Q: What does TASK give for Ge on Si's site near the interface of HfO2/SiO2 on Si(001) (1.2 Å into the amorphous SiO2 from interface 2, the first interface of SiO2 with HfO2, at a site bonded to 4 O) (remark: one site in one model; includes a wider rearrangement of the stack; the same calculation in HSE06 missed its lab check)?
A: The Fermi energy relative to the Si VBM at which charge states 0 and -2 are equally stable is 0.49 eV.

Q: What does TASK give for an O vacancy with added 2 Cl near the interface of SiO2 on Si(001) (model 2) (0.8 Å into the Si from interface 1) (remark: one site in one model; a metastable level in HSE06; the passivant doesn't stay bonded at the defect; the same calculation in HSE06 missed its lab check)?
A: The Fermi energy relative to the Si VBM at which charge states -1 and -2 are equally stable is 0.60 eV.